formula	case	method	remark	result
hydroxylated monoclinic HfO2(-111), with 2.3 terminal OH and 2.3 bridging OH per nm²	surface O atom (bonded to 2 Hf, and to Al of the adsorbate; 0.7 Å below the adsorbate-free surface's top heavy atom) beside the adsorbed product of the step O-H* + AlEt3 → O-AlEt2* + C2H6, coverage 0.76 per nm²	HSE06 ΔSCF on r²SCAN+rVV10 geometries	its lab check passed, but had no case like this; the product may have lower forms	E_B(O 1s) (adsorbate-free surface E_vac = 0, calibrated to one experimental line) 535.13 eV; XPS chemical shift of O 1s from the substrate component -0.06 eV
α-cristobalite SiO2(101) surface with 4.9 single silanol groups per nm²	O atom (in C6H19AlHfN3O2; bonded to H and Al; accepting an H bond from O) of the adsorbed product of the step Al-O-H* + Hf(NMe2)4 → Al-O-Hf(NMe2)3* + HNMe2 (earlier: AlMe3 monomer binds at O-H and loses Me as CH4, then H2O replaces the grafted group's Me with OH, releasing CH4 (twice)), 0.61 nm⁻² coverage	HSE06 ΔSCF on r²SCAN+rVV10 geometries	its lab check passed, but had no case like this; the product may have lower forms	E_B(O 1s) (adsorbate-free surface E_vac = 0, calibrated to one experimental line) 537.89 eV; XPS chemical shift of O 1s from the substrate component -0.06 eV
amorphous Al2O3 with a surface fluorine density of 7.2 nm⁻²	O atom (bonded to C, and to Al of the surface) of intact adsorbed acetic acid, 0.90 nm⁻² coverage	HSE06 ΔSCF on r²SCAN+rVV10 geometries	its lab check passed, but had no case like this; one small patch, and a learned potential made the glass; the surface is metastable, as it has a lower form	E_B(O 1s) (adsorbate-free surface E_vac = 0, calibrated to one experimental line) 540.10 eV; XPS chemical shift of O 1s from the substrate component 2.38 eV
amorphous InGaZnO4 with 6.9 OH groups/nm²	surface O atom (bonded to Ga, and to Si of the adsorbate; 0.5 Å above the adsorbate-free surface's top heavy atom) beside the adsorbed product of the step O-Si(SiCl3)Cl2* + H2O → O-Si(SiCl3)Cl(OH)* + HCl (earlier: Si2Cl6 binds at O-H and loses Cl as HCl; SiCl3 = trichlorosilyl), 0.86 nm⁻² coverage	HSE06 ΔSCF on r²SCAN+rVV10 geometries	its lab check passed, but had no case like this; one small patch, and a learned potential made the glass; the surface is metastable, as it has a lower form; the product may have lower forms	E_B(O 1s) (adsorbate-free surface E_vac = 0, calibrated to one experimental line) 536.17 eV; XPS chemical shift of O 1s from the substrate component 1.63 eV
Si0.5Ge0.5(100)-(2×1), with one H on each dimer atom	O atom (in CO; bonded to C) of reacted CO (inserted into a surface Ge-Si bond), coverage 0.82 per nm²	HSE06 ΔSCF on r²SCAN+rVV10 geometries	one random arrangement of the alloy; other products may be lower; less sure, as electrons probably drifted into a level that the hole pulls down	E_B(O 1s) (adsorbate-free surface E_vac = 0, calibrated to one experimental line) 535.61 eV
gaseous tetrakis(tert-butoxo)zirconium (Zr(OtBu)4)	O atom (bonded to C and Zr; one of 4 alike), in the isolated-molecule limit	r²SCAN ΔSCF on r²SCAN+rVV10 geometries	its lab check passed, but lacked some of these elements	oxygen 1s ionisation energy referred to the vacuum level and calibrated against one measured line 536.10 eV; O 1s binding energy shift relative to O bonded to 2 H in gas-phase H2O -3.80 eV; O 1s BE shift, initial-state part (reference: O bonded to 2 H in gas-phase H2O) -0.98 eV; electronic relaxation part of the oxygen 1s XPS shift, referenced to O attached to 2 H in H2O vapour -2.82 eV
Ru(0001), with a quarter layer of O in hcp hollows (2×2)	surface O atom (bonded to Ru, and to Si of the adsorbate; 0.9 Å above the adsorbate-free surface's top heavy atom) beside reacted SiBr4 (split into Br2Si (on O and Ru) and 2 × Br (on Ru)), coverage 0.99 per nm²	RPBE ΔSCF on r²SCAN+rVV10 geometries	its lab check passed, but had no case like this; other products may be lower	O 1s core-electron binding energy (CEBE) from E_F on a scale anchored to one measured line 529.24 eV